First-principles data

A (001) thin film of BMn (approximately 8 Å thick, with Fe on the outermost Mn sites) was studied in PBE, where its work function Φ equals 4.8 eV.